Computed values

| Formula | Space group | System | experimental value | Method | Result |
|---|---|---|---|---|---|
| Pt2Si | I4/mmm | (101) surface, 9.8 Å film | - | DFT (PBEsol) | avg. NN distance r_NN 2.394 Å; vertical distance between the film's topmost and bottommost nuclei 7.683 Å; closest atom–atom distance 2.357 Å |
| ordered WS0.5Se1.5 | Pmn2_1, orthorhombic | 2D sheet, layer count 1 | - | r²SCAN+D3(BJ) | cleaving energy 0.46 J/m^2 |
| KBiF6 | P4_2/mcm, tetragonal | silicon substituting for bismuth, sublattice concentration 1/4 | - | DFT (PBEsol) | net spin magnetization integrated over the cell 1 μ_B; max. atomic spin moment m_s 0.167 μ_B |
| rock-salt CsCl | Fm-3m | (110) surface, 12.5 Å film | CsCl (Pm-3m): ionisation energy 7.71 eV (photoelectric threshold) | HSE06+D3(BJ) | E_vac − E_VBM 6.39 eV |
| orthorhombic FeS2 | - | - | - | DFT (PBE) | theoretical width of the largest electronic gap close to E_F 0.993 eV; theoretical E_LUMO − E_HOMO 0.993 eV |
| theta-Al2O3(100) | - | 17.2-Å-thick slab | Al2O3 (phase not stated): electron affinity 1.92 eV | revPBE+D3(BJ) | electron affinity 2.38 eV |
| TiW2 | P-3m1, trigonal | - | - | PW91 | theoretical band gap 0.00 eV |
| ordered WS1.5Te0.5 | P3m1, trigonal | neutral interstitial copper, supercell of 24 atoms | - | PBE+D3(BJ) | max. displacement of host atoms 0.295 Å |